First-principles data

At the PBEsol ΔSCF on r2SCAN+rVV10 geometries level, a Ta atom (in Cl4Ta; bonded to 4 Cl, and to 2 Co of the surface) of the adsorbed product of the step TaCl5 → TaCl4* + Cl* on pristine Co(0001) (coverage 1.19 × 10¹⁴ cm⁻²) (remark: its lab check passed, but had no case like this; its calibration, in a metal, may not carry over; the product may have lower forms; about the mean of a spin-split line; less sure for a transition metal in a compound) shows a core-level Ta 4f7/2 binding energy (from the Fermi level, calibrated to one measured line) of 23.88 eV.